HSE predicts that a H substitutional on S in cubic ordered ZnSe0.25S0.75 [No. 215] (ordered alloy) has a distance from the H atom to its nearest neighbour, Zn (charge +1) of 1.75 Å, a displacement of the H atom from the lattice site (charge +1) of 0.85 Å, a distance from the H atom to its nearest neighbour, Zn (charge -1) of 1.69 Å and a displacement of the H atom from the lattice site (charge -1) of 1.24 Å.